Q: What does r2SCAN+rVV10 give for Sm4InSe2 (samarium indium selenide) (Cmcm)?
A: The ρ is 7.25 g/cc, the energy relative to competing phases is 18 meV/atom and the density of states at the Fermi level is 0.66 per eV per atom.

Task: estimate the DFT (r2SCAN) result for Gd2O2Te (gadolinium oxytelluride) (I4/mmm).
Answer: net magnetic moment μ 0.0 μB/atom